MgZn2O3 [P-3m1], (11-20) surface, 4.5 Å film | r2SCAN | γ_surf 2.1 J/m^2
Cu9ZnGa2 [No. 123], Zn_{Cu}^{×} (site 1 of 4), supercell size: 48 atoms | HSE06 | N(E) within ~0.4 eV of EF 0.215 states/eV per atom
indium arsenide (InAs) [No. 136], (001) facet, 6.5 Å thick film | HSE06 | ionization potential 5.2 eV; vs measured: InAs (F-43m): ionisation energy = 5.31 eV (photothreshold)
(001)-oriented HgP2 surface [No. 96], 9.8 Å thick film | HSE06 | γ_surf 0.4 J/m^2
LiSnS2 [No. 166], V_{Li}^{×}, 28-atom supercell, referenced to the pure elements | SG4 | E_f 1.9 eV
(001)-oriented NbNi4P2 surface [No. 136], 5.3 Å thick film | SOGGA (remark: doubtful: it includes the strain energy of another functional's geometry) | γ_surf 2.5 J/m^2
(110)-oriented Ti3Au5 surface [No. 123], 12.0 Å thick film | HSE06 | net spin moment 0.5 μ_B/atom
Ba2SrCa [No. 216], Ba_{Ca}^{×}, supercell size: 32 atoms | LDA | N(E) within ~0.4 eV of EF 1.228 states/eV per atom